DFT results

- IrRu (space group Pmma): revTPSS (remark: doubtful: it includes the strain energy of another functional's geometry) ΔH_mix from the P63/mmc end members Ru and Ir -88.35 meV/atom